Simulation summary

crystal, symmetry, theory, result
Pb4SnSe2Te3, #44, r²SCAN, volume per atom 32.3 Å3/atom
Ir2RhTe8, #2, vdW-DF2, density of states N(E) averaged over approximately EF ± 0.4 eV 0.407 states/eV per atom